W3CuY4Ba8O24 (I4/mmm, tetragonal)
functional: r2SCAN+U
magnetic moment: 0.00 Bohr magnetons per atom